DFT results

With r²SCAN+rVV10, we obtain for Nb3W2C5 (P-6m2, #187) (on the lattice of W2Mo3C5) a density of states N(E) averaged over approximately EF ± 0.2 eV of 0.455 states/eV per atom. Calculations on Ta2CSe2 (R-3m, #166) with r2SCAN meta-GGA yield a density of states N(E) averaged over approximately EF ± 0.2 eV of 0.181 states/eV per atom.